DFT results

Calculations on ordered ZnSe₀.₆Te₀.₄ (Imm2) with PBE yield a V/N of 26.1 Å³/atom.